Computed values

We ran r²SCAN on ordered W$_{0.375}$Mo$_{0.625}$ [P-4m2] (lattice parameters set to Ta$_{3}$Mo$_{5}$ values) and found that its e-ph resistivity at 300 K (I ∥ ab) is 8.091 micro-ohm cm, its phonon-induced electrical resistivity in the c direction at 300 K is 7.929 micro-ohm cm, its EPC constant λ is 0.346 and its electron mean free path at 300 K is 12.05 nm.
When Sc$_{3}$Ru$_{2}$Ni [P4/mmm] is calculated with GGA-PBEsol, the e-ph resistivity at 300 K (I ∥ ab) is 7.807 micro-ohm cm, the phonon-induced electrical resistivity in the c direction at 300 K is 5.112 micro-ohm cm, the EPC constant λ is 0.117 and the electron mean free path at 300 K is 23.84 nm.
We ran GGA-PBEsol on LaYH$_{4}$ [P4/mmm] (1:1 superlattice) and found that its e-ph resistivity at 300 K (I ∥ ab) is 17.64 micro-ohm cm, its phonon-induced electrical resistivity in the c direction at 300 K is 17.75 micro-ohm cm, its EPC constant λ is 0.238 and its electron mean free path at 300 K is 10.44 nm.
When SrYZn2Si2 [P-3m1] is calculated with r²SCAN, the e-ph resistivity at 300 K (I ∥ ab) is 35.66 micro-ohm cm, the phonon-induced electrical resistivity in the c direction at 300 K is 334.7 micro-ohm cm, the EPC constant λ is 0.312 and the electron mean free path at 300 K is 5.630 nm.
We ran r²SCAN on BaZnGa [P-6m2] (remark: doubtful: two programs disagree under PBEsol) and found that its e-ph resistivity at 300 K (I ∥ ab) is 33.68 micro-ohm cm, its phonon-induced electrical resistivity in the c direction at 300 K is 313.5 micro-ohm cm and its EPC constant λ is 0.633.
We ran r²SCAN on Ti$_{5}$MoAl$_{2}$C$_{4}$ [P3m1] and found that its e-ph resistivity at 300 K (I ∥ ab) is 29.45 micro-ohm cm, its phonon-induced electrical resistivity in the c direction at 300 K is 145.8 micro-ohm cm, its EPC constant λ is 0.227 and its electron mean free path at 300 K is 9.348 nm.
When ordered Ba$_{0.5}$Ca$_{0.5}$ [P6$_{3}$/mmc] is calculated with GGA-PBEsol, the e-ph resistivity at 300 K (I ∥ ab) is 47.83 micro-ohm cm, the phonon-induced electrical resistivity in the c direction at 300 K is 44.46 micro-ohm cm, the EPC constant λ is 0.231 and the electron mean free path at 300 K is 6.405 nm.
We ran r²SCAN on Ti$_{2}$NiAl$_{8}$ [P4/mmm] and found that its e-ph resistivity at 300 K (I ∥ ab) is 22.30 micro-ohm cm, its phonon-induced electrical resistivity in the c direction at 300 K is 47.74 micro-ohm cm, its EPC constant λ is 0.395 and its electron mean free path at 300 K is 5.925 nm.
We ran r²SCAN on HfNb$_{2}$C$_{2}$ [R-3m] and found that its e-ph resistivity at 300 K (I ∥ ab) is 15.69 micro-ohm cm, its phonon-induced electrical resistivity in the c direction at 300 K is 19.20 micro-ohm cm, its EPC constant λ is 0.241 and its electron mean free path at 300 K is 13.44 nm.
When Ti$_{3}$Zn$_{2}$Si [P4/mmm] (lattice parameters set to Ti$_{3}$Zn$_{2}$Ga values) is calculated with r²SCAN, the e-ph resistivity at 300 K (I ∥ ab) is 30.21 micro-ohm cm, the phonon-induced electrical resistivity in the c direction at 300 K is 88.52 micro-ohm cm, the EPC constant λ is 0.580 and the electron mean free path at 300 K is 3.101 nm.
When Zr$_{5}$C$_{2}$N$_{3}$ [P-6m2] (lattice parameters set to Nb$_{5}$C$_{2}$N$_{3}$ values) is calculated with GGA-PBEsol, the e-ph resistivity at 300 K (I ∥ ab) is 49.30 micro-ohm cm, the phonon-induced electrical resistivity in the c direction at 300 K is 26.28 micro-ohm cm, the EPC constant λ is 0.637 and the electron mean free path at 300 K is 3.584 nm.
When VRh2Pd [P4/mmm] is calculated with r²SCAN, the e-ph resistivity at 300 K (I ∥ ab) is 25.86 micro-ohm cm, the phonon-induced electrical resistivity in the c direction at 300 K is 27.66 micro-ohm cm, the EPC constant λ is 0.526 and the electron mean free path at 300 K is 3.995 nm.
When Ti$_{6}$BAs$_{2}$ [P-62m] is calculated with GGA-PBEsol (remark: doubtful), the e-ph resistivity at 300 K (I ∥ ab) is 84.45 micro-ohm cm, the phonon-induced electrical resistivity in the c direction at 300 K is 13.86 micro-ohm cm, the EPC constant λ is 0.122 and the electron mean free path at 300 K is 10.25 nm.
When HfAu [P4/mmm] is calculated with r²SCAN, the e-ph resistivity at 300 K (I ∥ ab) is 23.63 micro-ohm cm, the phonon-induced electrical resistivity in the c direction at 300 K is 28.71 micro-ohm cm, the EPC constant λ is 0.950 and the electron mean free path at 300 K is 2.987 nm.
We ran r²SCAN on Ti$_{6}$PtAs$_{2}$ [P-62m] and found that its e-ph resistivity at 300 K (I ∥ ab) is 103.8 micro-ohm cm, its phonon-induced electrical resistivity in the c direction at 300 K is 26.00 micro-ohm cm, its EPC constant λ is 0.423 and its electron mean free path at 300 K is 3.241 nm.
When TaTiN$_{2}$ [P321] (lattice parameters set to TaMoN$_{2}$ values) is calculated with GGA-PBEsol, the e-ph resistivity at 300 K (I ∥ ab) is 41.06 micro-ohm cm, the phonon-induced electrical resistivity in the c direction at 300 K is 39.47 micro-ohm cm, the EPC constant λ is 0.363 and the electron mean free path at 300 K is 6.035 nm.